According to PBEsol, HfO2 (polar orthorhombic Pca2₁) doped with La on 12.5% of the cation sublattice and charge-balanced by vacancies on 3.12% of O sites (fully relaxed, one Hf28La4O62 SQS, uniform shift-across (SA) switching path through Pbcm, O passing through the cation planes) (remark: not checked against measurements; includes an atom's hop to another site) has a ΔE_sw (switching barrier) of 178.2 meV per formula unit, a total energy change on polarization reversal with the dopant configuration frozen of 48.6 meV per formula unit and a spontaneous polarization P_s (half the switched charge along c) of 74.5 μC/cm2.

According to LDA, ZrO2 (polar orthorhombic Pca2₁) doped with In on 6.25% of the cation sublattice and charge-balanced by vacancies on 1.56% of O sites (at zero stress, single quasirandom Zr30In2O63 supercell without domain walls, tensor axes: 1 long axis, 3 along P (P = 0 in fluorite)) (remark: not checked against measurements) has an elastic stiffness C11 of 383 GPa, an elastic stiffness C22 of 384 GPa, an elastic stiffness C33 of 378 GPa, an elastic stiffness C23 of 136 GPa, an elastic stiffness C13 of 129 GPa and an elastic stiffness C12 of 162 GPa.

At the RPBE//rev-vdW-DF2 level, the dissociation of adsorbed CH3CH(CH2)NC(CH3)NCH(CH3)CH3 into adsorbed CH3CH(CH)NC(CH3)NCH(CH3)CH3 and H on Co(0001) shows an activation energy (E_a) relative to the adsorbed reactant state of 0.65 eV.

According to r2SCAN, interstitial oxygen near the interface between amorphous HfO2 and the underlying amorphous InGaZnO4 (0.5 Å into the amorphous HfO2 from interface 1, bonded to 1 Hf + 1 O + 1 Zn at charge 0, bonded to 1 Hf + 1 In + 1 Zn at charge -2) (remark: one site in one model; a metastable level in HSE06; includes a wider rearrangement of the stack; not converged with the cell's size; its depth differs with its charge; the same calculation in HSE06 missed its lab check) has an E_t − E_v (-1/-2), a-InGaZnO4 of 0.76 eV.

According to ωB97M-V//ωB97X-D3(BJ), the gas-phase dissociation SiCl3(StBu) → SiCl2(StBu) + Cl (remark: not checked against measurements) has a bond dissociation energy D_0 of 4.69 eV.

At the optB88-vdW//rev-vdW-DF2 level, the reaction Ti(NH3)Br* → Ti(NH2)Br* + H* on N/Ti-terminated TiN(100) (remark: the same calculation in rev-vdW-DF2 missed its lab check) shows an activation energy (E_a) relative to the adsorbed reactant state of 0.45 eV.

According to vdW-DF2, atomic H adsorbed on bare NiSi(010), in the setting Pnma, whose b is the shortest axis (θ = 0.89 nm⁻²) (remark: the thin slab distorts; the surface is metastable, as it has a lower form) has a min. d(H–Si), adsorbate H to surface Si of 1.50 Å.

At the r2SCAN ΔSCF on r2SCAN+rVV10 geometries level, an O atom (bonded to Mo, and to 2 W of the surface) of intact adsorbed MoO2Cl2 on clean (110) surface of tungsten (θ = 0.88 nm⁻²) (remark: its lab check passed, but had no case like this; partly dissociated, with a bond stretched by over 18%; at best metastable, as a reacted form is lower) shows a BE(O 1s) relative to the Fermi edge with single-line experimental calibration of 530.22 eV.

At the r2SCAN+rVV10 level, the band of the Si-H stretch of SiH bonded to Cl and two Si (one mode per cell) at the reacting site before the step Cl* + H* → HCl(g) (with both atoms from the first of two neighbouring top atoms that aren't dimerised (SiH-Cl and SiH-H); each site atom also has an outer H) on Si(001)-2×1 with all other surface sites capped by H (2.4 nm² surface cell) (remark: not checked against measurements; this method's intensities are noisy on Si and Ge, and weak ones by twofold or more) shows an infrared intensity I_⊥ (per cell, field perpendicular to the surface plane) of 0.8 km/mol.

At the HSE06 at r2SCAN's lattice level, a pair made of hydrogen in an interstitial position and oxygen at the nitrogen position in 2H-AlN (charge 0, Cs symmetry, local vibrational mode: the 2nd highest of 3) shows a harmonic frequency of 1510 cm-1.

According to harmonic transition-state theory on optB88-vdW//rev-vdW-DF2, the reaction SiH2F* → SiHF* + H* on Ni-terminated δ-Ni2Si(100) (axes b < a < c) (remark: the same calculation in rev-vdW-DF2 missed its lab check on barriers) has a 200 °C forward rate constant, log10(k/s⁻¹) of 10.2, a 300 °C forward rate constant, log10(k/s⁻¹) of 10.8, a 400 °C forward rate constant, log10(k/s⁻¹) of 11.3 and a log10 of the backward rate constant in site⁻¹ s⁻¹ at 300 °C and unit coverages of 12.9.

At the DD-RSH-CAM + a hydrogenic model with r2SCAN's band mass level, scandium at the zinc position in wurtzite ZnO (remark: less sure for a partly filled d or f shell; the host's gap may be too wide; this method missed its lab check) shows an E(1+/0) - E_VBM of 3.91 eV and an E_CBM - E(1+/0) of 0.03 eV.

According to r2SCAN ΔSCF, the metal atom (of those within 4 Å) whose 1s level changes most at interstitial H (charge +1) in In-Ga-Zn oxide (amorphous, 2:1:2 metal atomic ratio) (remark: not checked against measurements; a learned potential made the glass; some sites aren't minima in HSE06; some sites include a lasting rearrangement of the glass) has an intersite spread in the chemical shift of the Zn 2p photoelectron binding energy (1σ, restricted to the 7 sites where that atom is Zn) of 0.22 eV.

At the RPBE//r2SCAN+rVV10 level, the reaction Al (adatom) + Si (top layer) → Al (top layer) + Si (adatom) (incorporation of an adatom) on clean Si(001)-2×1, strained by −1.5% in its plane (2.29 nm² cell) (remark: not checked against measurements) shows an energy of incorporation, negative when favorable of 0.08 eV.

At the HSE06-D3//r2SCAN+rVV10 level, adsorption structure of C2H4 on dehydrated a-SiO2 bearing 1.4 free OH nm⁻² and strained, surface-exposed silicon atoms (coverage 0.69 per nm², reacted: 1 of its C on 1 Si, 1 of its C on 1 O, inserted into a surface bond, and in the surface 1 Si-O bond opened) (remark: the same calculation in r2SCAN+rVV10 missed its lab check; one small patch, and a learned potential made the glass; the surface is metastable, as it has a lower form; other products may be lower) shows a reactive adsorption energy from the gas (negative if exothermic) of -1.81 eV.

At the RPBE//rev-vdW-DF2 level, the reaction RhCp(CO)2* → Rh(CO)2* + (Cp)* on Rh(111) precovered with 1.3 (Cp) per nm² (supercell area of 1.57 nm²) (remark: DFT didn't follow the whole path; the clean surface's value is doubtful) shows a difference in gas-referenced transition-state energy between the covered and clean surfaces (covered − clean) of 0.30 eV.